First-principles data

short-circuited IrAl(110)/HfO₂(001)/IrAl(110) capacitor with a ferroelectric Pca2_1 film, 8 cation layers thick, CsCl-type IrAl strained to match the film, abrupt interfaces, single domain, polarization referenced to cubic fluorite by PBEsol with a finer k-mesh on r2SCAN+rVV10 geometries (remark: the same calculation in r2SCAN+rVV10 missed its lab check; sensitive to the k-mesh; includes any change in the interface's bonding) -> change in electron barrier height on polarisation reversal (pointing away from the electrode minus towards it) -0.20 eV
MFM capacitor at V = 0 (film: Pca21 Hf₀.₅Zr₀.₅O₂ (111), both electrodes: Ru (0001)), 6 cation planes thick, ordered alloy, hcp Ru strained to fit the film, abrupt single-domain model, polarization counted from cubic fluorite, with Mo in place of the metal of the electrode's first plane at its top interface, at the top electrode by PBEsol with a finer k-mesh on r2SCAN+rVV10 geometries (remark: the same calculation in r2SCAN+rVV10 missed its lab check; includes any change in the interface's bonding) -> change in electron barrier height on polarisation reversal (pointing away from the electrode minus towards it) -0.11 eV
MFM capacitor at V = 0 (film: Pca21 ZrO₂ (001), both electrodes: W (110)), 8 cation planes thick, bcc W strained to fit the film, abrupt single-domain model, polarization counted from cubic fluorite, with 1/2 O removed and 1/2 F added for each outermost cation at its top interface, at the bottom electrode by PBEsol on r2SCAN+rVV10 geometries (remark: the same calculation in r2SCAN+rVV10 missed its lab check; includes any change in the interface's bonding) -> change in electron barrier height on polarisation reversal (pointing away from the electrode minus towards it) -0.32 eV
MFM capacitor at V = 0 (film: Pca21 HfO₂ (111), both electrodes: Ru (0001)), 6 cation planes thick, hcp Ru strained to fit the film, abrupt single-domain model, polarization counted from cubic fluorite, with 1 O removed for each outermost cation at its top interface, at the bottom electrode by RPBE on r2SCAN+rVV10 geometries (remark: the same calculation in r2SCAN+rVV10 missed its lab check; includes any change in the interface's bonding) -> change in electron barrier height on polarisation reversal (pointing away from the electrode minus towards it) -0.31 eV